DFT results

- splitting of surface-bound CH$_{3}$OH into surface-bound CH$_{3}$O and one hydrogen adatom on rhodium (111) precovered with methylcyclopentadienyl at an areal density of 1.9 nm⁻², cell cross-section 1.57 nm^2: RPBE//rev-vdW-DF2 activation energy (E$_{a}$) relative to the adsorbed reactant state 0.89 eV, transition-state energy relative to the separately adsorbed products 0.69 eV
- surface reaction SiH$_{3}$N(CH$_{3}$)$_{2}$* → N(CH$_{3}$)$_{2}$* + SiH$_{3}$* on NiSi(111) (Ni/Si termination) precovered with 0.6 iPr-dad/nm², 1.54 nm² cell, iPr-dad: 1,4-diisopropyl-1,4-diazabutadiene: RPBE//rev-vdW-DF2 (remark: an adsorbed state may be short-lived; the top lies below the separated reactants or products) activation energy (E$_{a}$) relative to the adsorbed reactant state -0.02 eV